* EuTe (Fm-3m), (001) surface, 15.9 Å film: revPBE (remark: doubtful: it includes the strain energy of another functional's geometry) surface energy γ 0.15 J m-2
* zinc-blende InSb (F-43m), P substituting for Sb, 1 in 16: DFT (PBEsol) (remark: doubtful) substitutional energy -0.05 eV